Calculated properties

GaAlZn₄La₆ (space group I4/mmm) by PBEsol -> density of states within about 0.4 eV of the Fermi level 0.886 states/eV per atom
Ru₄V₃Zr (space group Im3̄m) by r2SCAN -> density of states within about 0.4 eV of the Fermi level 0.955 states/eV per atom, spin polarisation near the Fermi level 63.98 %, highest zone-centre vibration of the computed cell 284.1 cm⁻¹, largest spin moment on one atom 1.120 μB, energy of mixing from VRu and ZrRu in the Pm-3m structure 63.92 meV/atom
IrTiSi (space group Pnma) by mBEEF -> density of states within about 0.4 eV of the Fermi level 0.608 states/eV per atom
Zn₃Co₆Si₂Ge (space group Cmmm) by LDA -> density of states within about 0.4 eV of the Fermi level 0.543 states/eV per atom, energy of mixing from Co2ZnSi and Co2ZnGe in the P4/mmm structure 10.67 meV/atom
Au₃V₄ (space group P6/mmm) by HSE06 -> density of states within about 0.4 eV of the Fermi level 0.905 states/eV per atom, highest zone-centre vibration of the computed cell 395.7 cm⁻¹
HgPtHf (space group P2₁/m) by PBEsol -> density of states within about 0.4 eV of the Fermi level 0.437 states/eV per atom, highest zone-centre vibration of the computed cell 154.9 cm⁻¹
L12 CrNi3 (space group Pm-3m) by rev-vdW-DF2 -> density of states within about 0.4 eV of the Fermi level 1.272 states/eV per atom, spin polarisation near the Fermi level 64.25 %, largest spin moment on one atom 2.146 μB
NiCoB (space group Fmmm) by PBEsol -> density of states within about 0.4 eV of the Fermi level 0.957 states/eV per atom, spin polarisation near the Fermi level -16.71 %, largest spin moment on one atom 0.610 μB
MnSr₂O₃ (space group Immm) by optB86b-vdW -> density of states within about 0.4 eV of the Fermi level 0.166 states/eV per atom, spin polarisation near the Fermi level -24.87 %, largest spin moment on one atom 3.126 μB
Pt₃NiLa₄Si₄ (space group C2), at 0.5 gigapascals by PBEsol -> density of states within about 0.4 eV of the Fermi level 0.703 states/eV per atom
Sb₅AlN₃P₃ (space group P3m1), same cell size and shape as In₅AlN₃P₃ by TM -> density of states within about 0.4 eV of the Fermi level 0.346 states/eV per atom
delta-Cr by LDA (VWN) -> density of states within about 0.4 eV of the Fermi level 0.860 states/eV per atom